Calculated properties

compound	space group	case	theory	remark	result
Rb5AgO2Te	P4/mmm, #123	-	MACE-MPA-0 (machine-learned potential)	-	V/N 35 Å3/atom
Cu3Si (tricopper silicide)	Fm-3m, #225	-	TM	-	V/N 12 Å3/atom
In2Ga2P3As	Pm	+1.5% biaxial strain in the (001) plane	HSE06@PBE	-	calculated bandgap 0.8 eV
FePd3Ni12	P4/mmm	-	v2-sregTM	-	net spin moment 0.8 μB/atom
Li2MnCl4	I-42m, #121	parallel (FM) spin order	MS0	-	largest on-site spin moment 4.504 Bohr magnetons
Sr2In6Ge	P-3m1, #164	-	PBEsol	-	lowest zone-center optical phonon frequency (negative if imaginary) 34.93 cm^-1
Li2MgI4	Imma, #74	-	HSE06	-	V/N 30 Å3/atom
PoSe2	R-3m, #166	-	rev-vdW-DF2	-	V/N 29 Å3/atom
NiAl2Cu3	Pmmm, #47	-	rMS-RPBEl	-	density of states within about 0.2 eV of the Fermi energy 0.292 states/eV per atom
BiNi2GaO6	R3	-	LDA	-	net spin moment 0.2 μB/atom
SbTeSe4	C2/c, #15	ε_biax = -0.75% in the (001) plane	rev-vdW-DF2	-	density of states within about 0.4 eV of the Fermi energy 0.365 states/eV per atom; E_strained − E_unstrained 0.801 meV per atom; ⟨σ∥⟩ (tension positive) -0.612 GPa
AgAlSiTe4	I-4, #82	-	LDA	-	CBM effective mass 0.49 m₀
Y2O2Te (yttrium oxytelluride)	I4/mmm, #139	+2% biaxial strain in (110), no Poisson relaxation	HSE06	doubtful	CBM effective mass 1.27 m₀
Sc5P4S	I4/mmm, #139	under an applied pressure of 6 GPa	HSE06	-	calculated bandgap 0.0 eV
TaCu2	Fd-3m, #227	ε_biax = +1.6% in the (110) plane	r2SCAN	-	V/N 14 Å3/atom
In4B2Sb3As3	P-4m2, #115	-	HSE06	doubtful: it includes the strain energy of another functional's geometry	ΔHf 0.1 eV atom⁻¹
MgPd4O8	R-3m, #166	shear strain of +2.4% between the [11-20] and [1-100] directions	MS-PBEl	-	calculated bandgap 0.0 eV
SrTaBr7	P21/m, #11	-	r2SCAN	doubtful: the cells may differ in a second way, such as a distortion that only some of them made, so their differences needn't come from the stated change	calculated Eg^dir 1.547 eV
SnC	R3m	-	r²SCANh	-	calculated bandgap 1.5 eV
Np (neptunium)	P4/nmm, #129	+3.6% biaxial strain in (001), no Poisson relaxation	r2SCAN	-	average nearest-neighbor distance ⟨dNN⟩ 2.581 angstrom; distance from neptunium to the closest atom in its first coordination shell 2.581 angstrom; longest Np bond length in the first coordination shell 2.581 angstrom
CuHf	Pm-3m, #221	-	MACE-MPA-0 (machine-learned potential)	without LO-TO splitting	top zone-centre optical mode 119 cm^-1
UCuGa	P63/mmc, #194	-	PBEsol+D3(BJ)-ATM	-	ΔHf 0.0 eV atom⁻¹
Pb3SiC6	R3m, #160	-	HSE06	-	calculated bandgap 0.0 eV
CoMn	P3m1, #156	+2.4% biaxial strain in (10-10), no Poisson relaxation	r²SCAN-L	doubtful	net spin moment 0.8 μB/atom
Cs2Cu2ZrTe4	P2, #3	C222 site ordering, fraction of unlike pairs = 100%	PBEsol	doubtful: it relaxed to a cell whose proportions differ from the given one's by over 8%	V/N 32 Å3/atom
La2Bi2O4I3Br	I4mm	-	GW (G0W0@HSE06)	-	calculated Eg^dir 3.681 eV
Ag4Cu5	I4/mmm, #139	-	PBEsol	-	ΔHf 0.0 eV atom⁻¹
HfW2CrN2	P4mm, #99	lattice parameters set to TiW2CrN2 values	OFR2	-	density of states within about 0.2 eV of the Fermi energy 0.316 states/eV per atom
LiLa2NbO6	P21/c	-	r2SCAN	-	ΔHf -3.4 eV atom⁻¹
NiAg8In5	Amm2, #38	under an applied pressure of 20 GPa	PBEsol	-	density of states within about 0.4 eV of the Fermi energy 0.296 states/eV per atom
Ti2WAl2	C2/m	-1.2% biaxial strain in the (001) plane	EAM (force field)	doubtful: it relaxed to a cell whose proportions differ from the given one's by over 8%	E_strained − E_unstrained 2.684 meV per atom; ⟨σ∥⟩ (tension positive) -2.030 GPa
GaSbSe	Cm	at 4 GPa	mTASK	-	CBM effective mass 0.56 m₀